{"compound": "amorphous InGaZnO4 with a low mass density of 5.24 g cm⁻³", "system": "O atom (bonded to 2 In, 1 Ga and 1 Zn; to 1 In, 1 Ga and 1 Zn without the defect; 3.41 Å from the defect) at an O vacancy (charge 0; the missing O was bonded to 2 Ga and 1 Zn; nearest metals Zn at 1.4 Å, Ga at 1.7 Å, Ga at 2.8 Å, Ga at 3.6 Å and In at 3.7 Å)", "method": "DFT-r2SCAN", "remark": "such values missed their lab check; a learned potential made the glass", "quadrupole coupling C_Q of ¹⁷O [MHz]": 1.98, "field-gradient asymmetry η": 0.83}
{"compound": "a-InZnO (In:Zn = 5:1)", "system": "O atom (bonded to 2 In and 2 Zn; 2.98 Å from the defect) at an O vacancy holding one H (charge +1; as H on metal; the missing O was bonded to 4 In; nearest metals In at 2.0 Å, In at 2.2 Å, In at 2.8 Å, In at 3.0 Å and In at 3.6 Å)", "method": "DFT-r2SCAN", "remark": "such values missed their lab check; a learned potential made the glass", "quadrupole coupling C_Q of ¹⁷O [MHz]": 2.17, "field-gradient asymmetry η": 0.19}
{"compound": "amorphous In-Ga oxide (In:Ga = 1:1)", "system": "O atom (bonded to 3 In; 2.68 Å from the defect) at an O vacancy holding one H (charge +1; as H on metal; the missing O was bonded to 4 In; nearest metals In at 2.2 Å, In at 2.3 Å, In at 2.4 Å, In at 2.5 Å and In at 3.7 Å)", "method": "HSE06 on r2SCAN geometries", "remark": "such values missed their lab check; a learned potential made the glass", "quadrupole coupling C_Q of ¹⁷O [MHz]": 4.85}
{"compound": "amorphous In-Ga-Zn oxide (In:Ga:Zn = 2:1:1)", "system": "O atom (bonded to 2 In and 1 Ga; 3.24 Å from the defect) at an O vacancy (charge 0; the missing O was bonded to 2 In and 1 Ga; nearest metals In at 1.6 Å, In at 1.8 Å, In at 2.7 Å, Ga at 2.8 Å and Ga at 3.4 Å)", "method": "LAK on r2SCAN geometries", "remark": "such values missed their lab check; a learned potential made the glass", "quadrupole coupling C_Q of ¹⁷O [MHz]": 5.14}
{"compound": "Ga2O3 in the amorphous phase", "system": "O atom (bonded to 3 Ga; 3.66 Å from the defect) at interstitial H (charge -1; as a hydroxyl; nearest metals Ga at 2.4 Å, Ga at 2.5 Å, Ga at 2.5 Å, Ga at 2.6 Å and Ga at 2.7 Å)", "method": "DFT-r2SCAN", "remark": "such values missed their lab check; a learned potential made the glass; metals trap two of the electrons, and in HSE06 such forms are almost never as stable as charge +1; includes a lasting rearrangement of the glass", "quadrupole coupling C_Q of ¹⁷O [MHz]": 6.15, "field-gradient asymmetry η": 0.34}
{"compound": "non-crystalline In–Ga–Zn oxide with [In]:[Ga]:[Zn] = 5:1:6", "system": "O atom (bonded to 1 In and 3 Zn; 3.76 Å from the defect) at an O vacancy (charge 0; the missing O was bonded to 2 In and 2 Zn; nearest metals In at 1.6 Å, Zn at 1.8 Å, Zn at 2.1 Å, In at 2.3 Å and Ga at 3.7 Å)", "method": "DFT-r2SCAN", "remark": "such values missed their lab check; a learned potential made the glass; the sign means little, as η is near 1", "quadrupole coupling C_Q of ¹⁷O [MHz]": 1.91, "field-gradient asymmetry η": 0.90}
{"compound": "non-crystalline In–Ga–Zn oxide with [In]:[Ga]:[Zn] = 1:3:6", "system": "O atom (bonded to 1 Ga and 3 Zn at 1.91 to 2.23 Å), quenched, defect-free, sample ID 2", "method": "r2SCAN with semicore states", "remark": "such values missed their lab check; a learned potential made the glass", "quadrupole coupling C_Q of ¹⁷O [MHz]": 1.50}
{"compound": "amorphous In-Zn oxide (In:Zn = 1:5)", "system": "O atom (bonded to 2 In and 2 Zn; 3.37 Å from the defect) at an O vacancy holding two H (charge +2; as one H on metal and a hydroxyl; the missing O was bonded to 3 In; nearest metals In at 2.1 Å, In at 2.2 Å, In at 2.9 Å, Zn at 3.5 Å and In at 3.6 Å)", "method": "HSE06 on r2SCAN geometries", "remark": "such values missed their lab check; a learned potential made the glass; the sign means little, as η is near 1", "quadrupole coupling C_Q of ¹⁷O [MHz]": 1.03}